## Ca2La3Sn3 (P63/mcm), V_Sn× defect, simulation box of 32 atoms
HSE results
remark: doubtful: the average over energy may be far from the value at the Fermi level itself, and can even change the other way
electronic density of states near the Fermi level (within about 0.4 eV): 0.437 states/eV per atom

## Li17CoO18 (C2), intermediate pair
HSE results
calculated widest DOS gap near the Fermi level E_F: 2.761 eV
calculated E_gap (HOMO-LUMO): 2.761 eV
net spin magnetic moment per cell: 8 μ_B
highest spin moment of any atom: 2.668 μ_B

## rhombohedral Al4C3 (R-3m), Ge substituting for C (5-fold site), 1 in 27
LDA results
calculated widest DOS gap near the Fermi level E_F: 0.611 eV
calculated E_gap (HOMO-LUMO): 0.611 eV
expt.: undoped Al4C3 (R-3m): band gap = 3.0 eV (approximate value)

## La2CuAl3 (P63/mmc), neutral Al vacancy, 36-atom cell, from the pure elements
PET-OMAD-S (machine-learned potential) results
E_f: 1.27 eV

## NaCl-type MnN, Bi_Mn defect, substitution level 1/16
SCAN+rVV10 results
remark: not the ground state
electronic density of states near the Fermi level (within about 0.4 eV): 0.354 states/eV per atom
DOS spin polarization near E_F: 42.97 %
highest spin moment of any atom: 3.760 μ_B

## MgSiO3 post-perovskite (Cmcm), Ge substituting for Mg, 1 in 6
DD-RSH-CAM results
calculated widest DOS gap near the Fermi level E_F: 6.254 eV
calculated E_gap (HOMO-LUMO): 6.254 eV
expt.: undoped MgSiO3 (enstatite, Pbca): band gap = 8.8 eV (300 K, normal-incidence specular reflectance)

## CdFe2O4 (I41/amd), V_Cd× defect, 28-atom supercell, elemental reference states
MS1 results
E_f: 3.43 eV

## Sc2Ni6B (Fm-3m), (111) surface, 13.0 Å film
r²SCAN results
surface energy per unit area: 1.75 J m⁻²

## CaPtH4 (100) surface (Immm), 9.6 Å thick film
HSE results
calculated electronic band gap: 2.35 eV

## Pd3AuSb8 (0001) surface (R-3), 11.3 Å thick film
HSE results
calculated electronic band gap: 0.00 eV

## Zn2In2S5 (R3m), two-dimensional crystal, 1 monolayer
rev-vdW-DF2 results
ΔH_f: -0.63 eV atom⁻¹

## Ti5RhCo4 (110) surface (P4/mmm), 8.3 Å thick film
GGA-PBEsol results
remark: doubtful
magnetic moment: 0.02 μ_B/atom

## Co3Ni (P-6m2)
PBEsol+DMFT results
largest long-lived d-shell local moment in the paramagnetic state: 0.748 μ_B
largest unscreened (instantaneous) d-shell local moment: 1.605 μ_B

## PdSnSe3 (P21/m)
HSE06+D3(BJ) results
electronic density of states near the Fermi level (within about 0.2 eV): 0.288 states/eV per atom

## HoTl3 (111) surface (Pm-3m), 8.1 Å thick film
GGA-PBEsol results
mean distance to the closest neighbouring atom: 3.270 Å
height difference between the highest and lowest nuclei in the film: 5.601 Å
shortest interatomic distance: 3.262 Å

## CaAg2Ga2 (P4/nmm), (100) surface, 8.6 Å film
GGA-PBEsol results
surface energy per unit area: 0.96 J m⁻²

## Y2Fe3Si (P63/mmc)
HSE results
remark: doubtful: it includes the strain energy of another functional's geometry
ΔH_f: -0.09 eV atom⁻¹

## Cd2OS (010) surface (Cm), 3.9 Å thick film
HISS results
calculated direct gap E_g,dir: 3.528 eV

## Nb3Te4 (P63/m), Se_Te defect (6-fold site), substitution level 1/16
HSE results
electronic density of states near the Fermi level (within about 0.4 eV): 0.287 states/eV per atom

## FeRhAl2 (P4/mmm)
optB88-vdW results
magnetic moment: 0.07 μ_B/atom

## Si2Te (Cmcm), two-dimensional crystal, 1 monolayer
r²SCAN results
electronic density of states near the Fermi level (within about 0.2 eV): 0.067 states/eV per atom

## RbCrI3 (100) surface (C2/m), 20.4 Å thick film
r²SCAN results
E_vac − E_VBM: 4.24 eV

## Ga2AlN2P (P3m1), V_Ga× defect (next to 1 N), 24-atom supercell, elemental reference states
TM results
E_f: 0.77 eV

## Sc8FeCu2 (C2/m)
LDA results
electronic density of states near the Fermi level (within about 0.4 eV): 0.912 states/eV per atom